Computed values

## O_i near the a-Al2O3/a-In3GaZn2O8 interface, within amorphous Al2O3, 1.5 Å off interface 2, attached to 2 O in charge state q = +2, to 2 Al and 1 Ga in charge state q = -2
HISS results
remark: one site in one model; not converged with the cell's size; its depth differs with its charge; the same calculation in HSE06 missed its lab check
(+2/+1) charge transition level above the a-In3GaZn2O8 VBM: 0.79 eV

## interstitial Ga near the interface of amorphous HfO2 on amorphous In3GaZn2O8, 3.5 Å into the amorphous HfO2 from interface 1, bonded to 5 O at charge +3, bonded to 1 Hf + 3 O at charge +1
HISS results
remark: one site in one model; one charge is only metastable; not converged with the cell's size; the same calculation in HSE06 missed its lab check
(+3/+2) charge transition level above the a-In3GaZn2O8 VBM: 4.02 eV
(+3/+1) charge transition level above the a-In3GaZn2O8 VBM: 3.43 eV